DFT-r2SCAN run on orthorhombic Ge1 Ni2 Si1 (Pmc2_1), +1.6% [100] uniaxial strain, lateral dimensions fixed finished: mean distance to the nearest neighbour = 2.299 Å, shortest distance from Ni to its first shell of neighbours = 2.275 Å, longest distance from Ni to its first shell of neighbours = 2.772 Å
DFT-r2SCAN run on tetragonal Cu2 Hf1 In2 Pt2 Ti1 (I-4), fixed HfTiNi2Cu2In2 cell finished: mean distance to the nearest neighbour = 2.642 Å, mean distance from the Pt site to its 11 nearest neighbours = 2.799 Å
DFT-PBEsol run on orthorhombic Au3 Co1 In3 Sn1 (Pmm2), nonmagnetic calculation finished: density of states within about 0.4 eV of the Fermi level = 0.581 states/eV per atom, energy relative to the ferromagnetic start = 10.31 meV per Co atom
PBEsol+DMFT run on trigonal Cr1 Mo2 N4 Nb1 (P-3m1) finished: largest lasting moment of a d shell in the paramagnet = 1.299 μB, largest instantaneous moment of a d shell = 2.237 μB, mass enhancement of the quasiparticles = 1.987
DFT-r2SCAN run on hexagonal Pt1 Si1 Ti1 (P-62m) finished: volume = 14.8 Å³/atom
DFT (LDA) run on monoclinic Li8 O16 Se3 W1 (P2) (remark: doubtful) finished: hole mass (harmonic mean over directions) = 3.558 m_e
DFT-HSE06 run on monoclinic Cd4 Hg1 S4 Te1 (Cm), -0.8% (001) biaxial strain finished: volume = 27.2 Å³/atom
MACE-MPA-0 (machine-learned potential) run on rhombohedral Al1 As3 In4 Sb2 (R3m) (remark: without LO-TO splitting) finished: highest zone-center phonon frequency = 300 cm-1
DFT-PBEsol run on monoclinic Cd3 S2 Te1 (Cm) finished: hole mass (harmonic mean over directions) = 0.193 m_e
PBEsol+DMFT run on orthorhombic Mo3 Ti1 (Immm) finished: largest lasting moment of a d shell in the paramagnet = 0.093 μB, largest instantaneous moment of a d shell = 1.755 μB, mass enhancement of the quasiparticles = 1.109
LDA+SOC run on cubic Kr (Fm-3m), at 2 gigapascals finished: mean electron effective mass = 0.40 m_e; vs experiment: Kr (solid, Fm-3m) at ambient pressure: electron mass = 0.5 m_e (from Wannier series of methyl iodide impurity, impurity absorption spectra)
RPA@r²SCAN run on MgGa2SnN4 (Pmm2) finished: formation energy = -0.48 eV/atom
DFT-r2SCAN run on cubic Si1 W1 (P2_13) finished: Poisson's ratio (Hill average) = 0.270, longitudinal speed of sound in a polycrystal = 5.922 km/s, transverse speed of sound in a polycrystal = 3.325 km/s, elastic Debye temperature = 453.1 K
DFT-r2SCAN run on chalcopyrite AgGaS2 (I-42d), +1.6% biaxial strain in the (110) plane finished: calculated band gap = 1.48 eV; vs experiment: unstrained AgGaS2 (I-42d): band gap = 2.73 eV
DFT-r2SCAN run on gillespite-type SrCrSi4O10 finished: net magnetic moment = 0.25 μB/atom
DFT-PBEsol run on monoclinic Li1 Lu2 O6 Os1 (P2_1/c) finished: net magnetic moment = 0.30 μB/atom
DFT-PBEsol run on trigonal Ge2 In3 O14 Sr3 Ta1 (P321) (remark: doubtful) finished: hole mass (harmonic mean over directions) = 3.878 m_e
DFT-HSE06 run on tetragonal Fe3 Ni2 (P4/mmm) (remark: doubtful: it relaxed to a cell whose proportions differ from the given one's by over 8%) finished: volume = 12.1 Å³/atom
MACE-MPA-0 (machine-learned potential) run on rhombohedral Al7 P4 Sb3 (R3m) finished: bulk modulus = 73 GPa
DFT-PBEsol run on rhombohedral Al8 As7 Sb1 (R3) finished: shear modulus (Hill average) = 40.37 GPa, Young's modulus (Hill average) = 101.3 GPa, elastic constant C11 = 121.4 GPa, elastic constant C12 = 40.39 GPa, elastic constant C13 = 41.86 GPa
HSE06+D3(BJ) run on C10H12N2Te4 (P-1) (remark: doubtful: it includes the strain energy of another functional's geometry) finished: formation energy = 0.10 eV/atom
DFT-PBEsol run on Ti2RhAl2 (R3m) finished: volume = 15.6 Å³/atom
DFT-PBEsol run on tetragonal La2 Mn3 Si4 Zn1 (P-4m2), FM state finished: formation energy = -0.53 eV/atom
DFT-HSE06 run on hexagonal Ag1 Ga1 Sc1 (P-62m) (remark: doubtful: it includes the strain energy of another functional's geometry) finished: formation energy = -0.43 eV/atom